Simulation summary

Q: What does DFT (PBEsol) give for the (101) surface plane of SnSi₂ in #141 (8.0 Å film, hydrogen-capped)?
A: The electron affinity χ is 3.74 eV.